Computed values

Within TASK, BiMnO3 (Pm-3m, No. 221) is found to have a DOS near EF (about ±0.2 eV) of 0.108 states/eV per atom, a spin polarization P close to the Fermi level of 83.62 % and a largest local spin magnetic moment μ_spin of 3.810 Bohr magnetons. Experimentally, BiMnO3 (monoclinic perovskite, C2) has an ordered moment of 3.2 μB (for Mn, 20 K, neutron powder diffraction). AlNi4Ru3 (Pmmm, No. 47) (+1.5% biaxial strain in (001), no Poisson relaxation) was studied in WC, where its DOS near EF (about ±0.2 eV) equals 1.244 states/eV per atom. VS2 (P42/mnm) was studied in rSCAN, where its DOS near EF (about ±0.2 eV) equals 0.830 states/eV per atom. CoCuNi2Sn4 (P3m1, No. 156) was studied in HISS, where its DOS near EF (about ±0.2 eV) equals 0.395 states/eV per atom. Au5Mo (P-62m, No. 189) was studied in DFT (PBEsol), where its DOS near EF (about ±0.2 eV) equals 0.514 states/eV per atom, its spin polarization P close to the Fermi level equals 15.90 %, its Voigt–Reuss–Hill shear modulus equals 54.16 GPa, its VRH Young's modulus equals 148.5 GPa, its C11 equals 294.6 GPa and its C12 equals 166.7 GPa. Within DFT (PBEsol), Co5Fe2 (C2/m, No. 12) is found to have a DOS near EF (about ±0.2 eV) of 1.018 states/eV per atom, a spin polarization P close to the Fermi level of -54.25 % and a largest local spin magnetic moment μ_spin of 2.471 Bohr magnetons. Within DFT (PBEsol), Ga3Al2N4Sb (Cm) (+2% biaxial strain in the (001) plane) is found to have a DOS near EF (about ±0.2 eV) of 0.190 states/eV per atom and an average in-plane normal stress (+ tensile, − compressive) of 3.437 GPa. Within vdW-DF-C09, AlGeHf (Cmcm, No. 63) ((001) in-plane biaxial strain of +1.5%) is found to have a DOS near EF (about ±0.2 eV) of 0.417 states/eV per atom. Within PBEsol+SOC, FeGeAl (I4mm) is found to have a DOS near EF (about ±0.2 eV) of 0.290 states/eV per atom, a largest local spin magnetic moment μ_spin of 1.108 Bohr magnetons and a maximum on-site orbital magnetic moment (absolute value) of 0.027 Bohr magnetons. Within optPBE-vdW, Ga4Pd2Sc (R-3m, No. 166) is found to have a DOS near EF (about ±0.2 eV) of 0.378 states/eV per atom. BiPZn (P3m1, No. 156) was studied in rSCAN, where its DOS near EF (about ±0.2 eV) equals 0.366 states/eV per atom and its avg. Fermi velocity vF equals 8.251 10⁵ m/s. Within v2-sregTM, AlNdZn (P-62m, No. 189) (remark: doubtful) is found to have a DOS near EF (about ±0.2 eV) of 1.725 states/eV per atom. CGa2Mo2 (P6_3/mmc, No. 194) was studied in DFT (r2SCAN), where its DOS near EF (about ±0.2 eV) equals 0.389 states/eV per atom. TaW (Cmme, No. 67) was studied in DFT (r2SCAN), where its DOS near EF (about ±0.2 eV) equals 0.675 states/eV per atom and its avg. Fermi velocity vF equals 5.889 10⁵ m/s. Within DFT (PBEsol), MgPt2 (Fd-3m, No. 227) is found to have a DOS near EF (about ±0.2 eV) of 0.706 states/eV per atom. Within SCAN+rVV10, Al4CuNi (P3m1, No. 156) ((10-10) in-plane biaxial strain of -2%) is found to have a DOS near EF (about ±0.2 eV) of 0.308 states/eV per atom.